Mn2Ag2AlS6 in C2/m, (010) surface, 15.2 Å film by HSE06 hybrid DFT → total magnetic moment per atom 0.64 Bohr magnetons per atom